{"compound": "BaCaPrBiO6", "space_group": "P-1", "method": "HSE06", "remark": "4f levels left out", "computed bandgap energy [eV]": 3.45}
{"compound": "DyIr2Si2", "space_group": "I4/mmm", "method": "r²SCAN", "mean atomic volume [Å3/atom]": 16.3}